Calculated properties

According to r2SCAN+rVV10, H-terminated Si(110) (one H per top Si atom) with 2.4 H per nm² replaced by Br (1.25 nm² slab cell) (remark: from a provisional projection) has a Br-Si ICOHP (avg.), added Br attached to 1 Si of -5.97 eV and an average Br–Si ICOBI of added Br atoms coordinated to 1 Si of 0.88.